Calculated properties

crystal; symmetry; case; method; result
HfZr2Pd4As4; P1; -; HSE06; mean density of states in a window of roughly ±0.4 eV centred on E_F 0.123 states/eV per atom
dinickel germanide (Ni₂Ge); P6₃/mmc, hexagonal; As incorporated on the Ni sublattice (AsNi) (11-fold site), 1 in 24; HSE06; mean density of states in a window of roughly ±0.4 eV centred on E_F 0.316 states/eV per atom
Sc3Te4; Cmmm; -; r2SCAN+SOC; mean density of states in a window of roughly ±0.4 eV centred on E_F 0.408 states/eV per atom
CoNi₂Sb; P4/mmm, tetragonal; Si incorporated on the Sb sublattice (SiSb), 1 in 8; r2SCAN+SOC; mean density of states in a window of roughly ±0.4 eV centred on E_F 0.840 states/eV per atom
MoPd₂Au₂; P-3m1, trigonal; -; HSE06; mean density of states in a window of roughly ±0.4 eV centred on E_F 0.557 states/eV per atom
MgCoNi₂C; P4/mmm, tetragonal; neutral Co-on-Ni antisite (CoNi), 30-atom cell; AM05; mean density of states in a window of roughly ±0.4 eV centred on E_F 0.671 states/eV per atom
Fe₃PtPd₂; Pmmm, orthorhombic; -; PBEsol; "mean density of states in a window of roughly ±0.4 eV centred on E_F 0.752 states/eV per atom; spin polarisation of the electronic states near the Fermi level -46.23 %; highest spin moment of any atom 2.992 μ_B"
B2 ruthenium aluminide; -; W incorporated on the Al sublattice (WAl), 1 in 16; optB88-vdW; mean density of states in a window of roughly ±0.4 eV centred on E_F 0.692 states/eV per atom
Y₆CuSe₃S₂; C2/m, monoclinic; P incorporated on the S sublattice (PS), 1 in 8; HSE06; mean density of states in a window of roughly ±0.4 eV centred on E_F 0.328 states/eV per atom
CrIr5; P4/mmm; Ni substituting for Ir (site 2 of 3), 1 in 45; PBEsol; mean density of states in a window of roughly ±0.4 eV centred on E_F 0.939 states/eV per atom
Ni₅Si; Pmmn, orthorhombic; -; HSE06; "mean density of states in a window of roughly ±0.4 eV centred on E_F 0.279 states/eV per atom; spin polarisation of the electronic states near the Fermi level -27.73 %; highest spin moment of any atom 0.797 μ_B"
Ti₄SbN₂S; P-6m2, hexagonal; neutral Sb vacancy (VSb), 32-atom cell; LDA; mean density of states in a window of roughly ±0.4 eV centred on E_F 0.555 states/eV per atom
La₂AgZn₃Ga₄; P-4m2, tetragonal; neutral Zn vacancy (VZn) (4-fold site), 30-atom cell; SOGGA; mean density of states in a window of roughly ±0.4 eV centred on E_F 0.470 states/eV per atom
Hf4Bi2SbAs; P-3m1; -; r2SCAN; mean density of states in a window of roughly ±0.4 eV centred on E_F 0.320 states/eV per atom
V₅Pd₇; C2/m, monoclinic; -; HSE06; mean density of states in a window of roughly ±0.4 eV centred on E_F 0.686 states/eV per atom
titanium trialuminide (TiAl₃); I4/mmm, tetragonal; -; HSE06; mean density of states in a window of roughly ±0.4 eV centred on E_F 0.288 states/eV per atom
Sc₃Bi₂Se; C2/m, monoclinic; P incorporated on the Se sublattice (PSe), 1 in 6; r2SCAN+SOC; mean density of states in a window of roughly ±0.4 eV centred on E_F 0.430 states/eV per atom
LaNiO3; R-3c; V substituting for Ni, 25% V; PBEsol; "mean density of states in a window of roughly ±0.4 eV centred on E_F 0.289 states/eV per atom; spin polarisation of the electronic states near the Fermi level -20.73 %; cell spin magnetic moment 2.736 μ_B; highest spin moment of any atom 1.154 μ_B"
Ru6ZnSi5; C2/m; neutral Zn-on-Si antisite (site 2 of 3), 24-atom cell; r2SCAN+SOC; mean density of states in a window of roughly ±0.4 eV centred on E_F 0.435 states/eV per atom
Ba₂Au₄AlGe₃; P-4m2, tetragonal; neutral Ge-on-Au antisite (GeAu) (site 3 of 3), 30-atom cell; PBEsol; mean density of states in a window of roughly ±0.4 eV centred on E_F 0.422 states/eV per atom
Mo2Ru3Co3; P-6m2; Nb substituting for Mo (site 2 of 2), 1 in 6; OFR2; mean density of states in a window of roughly ±0.4 eV centred on E_F 0.988 states/eV per atom
YCoSb₂; P4/nmm, tetragonal; neutral Y vacancy (VY), 32-atom cell; BEEF-vdW; "mean density of states in a window of roughly ±0.4 eV centred on E_F 0.598 states/eV per atom; spin polarisation of the electronic states near the Fermi level -4.23 %; cell spin magnetic moment 5.447 μ_B; highest spin moment of any atom 0.768 μ_B"
Nb2WCu2Al4; Cm; -; r2SCAN; mean density of states in a window of roughly ±0.4 eV centred on E_F 0.572 states/eV per atom
Y₈CuTe₄Se₃; R-3m, rhombohedral; -; r2SCAN+SOC; mean density of states in a window of roughly ±0.4 eV centred on E_F 0.441 states/eV per atom